compound  symmetry  system  method  result
BaAl4S7  Pmn21  -  r2SCAN  computed nonpolar reference bandgap 2.77 eV
BaNi2V2O8  R-3  -  HSE06  electronic contribution to the dielectric constant 4.05; index of refraction 2.01; birefringence magnitude 0.052; electronic zero-frequency reflectivity R(0) 0.113; electronic polarisability 19.8 Å³ per formula unit
CdSiN2  Pna21  evaluated at temperature T = 300 K  r2SCAN  grain-interior phonon thermal conductivity parallel to a at 100 nm grain size 6.9 W m-1 K-1; intragrain lattice thermal conductivity along b for a grain size of 100 nm 7.7 W m-1 K-1; κL ∥ c (within one 100 nm grain) 7.8 W m-1 K-1
Cs2SrCd2Te4  C2/m  -  r2SCAN+rVV10  vibrational contribution to the free energy at 50 K 13 meV atom⁻¹; vibrational contribution to the free energy at 100 K 3 meV atom⁻¹; vibrational contribution to the free energy at 200 K -32 meV atom⁻¹; vibrational contribution to the free energy at 298 K -79 meV atom⁻¹; vibrational contribution to the free energy at 600 K -268 meV atom⁻¹; vibrational contribution to the free energy at 1000 K -579 meV atom⁻¹